Calculated properties

Within r²SCAN, O at the coincidence interface of Ir(111) with Ti-terminated TiN(111) (one solute atom per 1.02 nm², matched at 16:13 surface cells, rotated by 13.9°, TiN strained by 0.8% and 0.8%) (remark: not checked against measurements; an idealized interface, with no sites tried inside the TiN; the conductor would break within itself first) is found to have an E_seg,FS (solute, bulk Ir substitutional site to TiN fracture surface, negative if bound) of -7.46 eV.